Computed values

At the PBE level, a neutral Br vacancy defect (site 2 of 3) in cesium aluminum bromide (space group No. 62) (calculated in a cell of 24 atoms) shows a net magnetic moment of the simulation cell (spin only) of 1 Bohr magnetons and a maximum spin magnetic moment on a single atom of 0.219 Bohr magnetons. At the MACE-MPA-0 (machine-learned potential) level, a neutral O vacancy defect in rutile tin(IV) oxide (space group No. 136) (Sn-rich limit, 24-atom supercell) shows a ΔEf of 1.61 eV.